optB88-vdW//rev-vdW-DF2 run on SiClN(C(CH3)(NCH3))(CH3)* → Me-amd* + SiCl* on Si-terminated RhSi(011) (MnP-type, b < a < c), Me-amd: N,N'-dimethylacetamidinate (remark: not checked against measurements) finished: energy of reaction with all species adsorbed separately = 0.44 eV
optB88-vdW//rev-vdW-DF2 run on CCH2CH2CO adsorbed on Ru(0001) (remark: the same calculation in rev-vdW-DF2 missed its lab check) finished: ΔEf (vs. CH4(g), H2O(g), H2(g)) = 2.87 eV
scalar-relativistic CCSD(T) run on an isolated pair of neutral Fe and W atoms, lowest electronic state found, relative to the separate atoms (remark: not checked against measurements; lacks spin-orbit coupling, which matters here; less sure, as one determinant describes the pair poorly) finished: two-body interaction energy at 1.1 Å separation = 71.69 eV, two-body interaction energy at 1.5 Å separation = 5.219 eV
DFT (r2SCAN) run on non-crystalline In–Ga–Zn oxide with [In]:[Ga]:[Zn] = 2:1:1, Ga atom (bonded to 4 O; 2.96 Å from the defect) at interstitial H (charge -1; as a hydroxyl; nearest metals In at 2.5 Å, In at 2.7 Å, Zn at 2.7 Å, In at 2.8 Å and Ga at 3.0 Å) (remark: such values missed their lab check; a learned potential made the glass; metals trap two of the electrons, and in HSE06 such forms are almost never as stable as charge +1; includes a lasting rearrangement of the glass) finished: ⁷¹Ga quadrupolar coupling constant C_Q = -12.8 MHz, quadrupolar asymmetry = 0.59
DFT (r2SCAN) run on wurtzite GaN alloyed with Zn and Ti at 8.33% and 8.33% of the cation sites, respectively, cell and ions relaxed to zero stress, single Ga40Zn4Ti4N48 SQS cell (remark: the same calculation in r2SCAN+rVV10 missed its lab check) finished: electronic dielectric constant in the basal plane = 5.75, out-of-plane optical dielectric constant (parallel to c) = 6.06
HSE06-D3(BJ)//r2SCAN+rVV10 run on amorphous SiO2 with 4.1 OH per nm², reaction O-[C5H13O2Si]* + Hf(NEtMe)4 → O-Hf(NEtMe)3* + [C5H13O2Si]NEtMe (Hf(NEtMe)4 = tetrakis(ethylmethylamido)hafnium) at a full inhibitor layer of trimethoxy(propyl)silane (bound by Si(nPr)(OMe)3 + H* → SiC5H13O2* + CH4O; 2.8 per nm²), less one molecule per cell,, 1.45 nm² cell (remark: not checked against measurements; crowded by its periodic images; one patch of a glass that a learned potential made; the slab has a lower form) finished: activation barrier from the adsorbed state = 2.57 eV
PBEsol (partly with r2SCAN force constants) + T-matrix and Boltzmann transport run on 4H-SiC (space group P63mc), Ti on C's site, 4H polytype, hexagonal (h) C site, charge +2, Ti relaxed off the site, like an interstitial beside a vacancy, no free-carrier scattering, 1e20 defects/cm³ (remark: the same calculation in r2SCAN missed its lab check on dopants that give free carriers; the defect's scattering is probably a little low; from a small supercell, whose images affect the defect strongly) finished: mean inverse phonon lifetime at 2 THz from defect-induced force-constant changes alone = 0.55 ns⁻¹, mean inverse phonon lifetime at 3 THz from defect-induced force-constant changes alone = 3.7 ns⁻¹, mean inverse phonon lifetime at 4 THz from defect-induced force-constant changes alone = 21 ns⁻¹, mean inverse phonon lifetime at 6 THz from defect-induced force-constant changes alone = 130 ns⁻¹, mean inverse phonon lifetime at 8 THz from defect-induced force-constant changes alone = 190 ns⁻¹, mean inverse phonon lifetime at 12 THz from defect-induced force-constant changes alone = 210 ns⁻¹
DFT (r2SCAN) run on a-InGaZnO4 (cooling rate 3 K/ps), Zn atom (bonded to 5 O; 2.26 Å from the defect) at an O vacancy holding one H (charge -1; as H on metal; the missing O was bonded to 1 In, 1 Ga and 2 Zn; nearest metals Ga at 1.2 Å, Ga at 1.7 Å, Ga at 2.8 Å, Zn at 3.0 Å and In at 3.3 Å) (remark: such values missed their lab check; a learned potential made the glass; it may ionize in a larger cell; metals trap two of the electrons, and in HSE06 such forms are almost never as stable as charge +1; the sign means little, as η is near 1) finished: ⁶⁷Zn quadrupolar coupling constant C_Q = -18.3 MHz, quadrupolar asymmetry = 0.99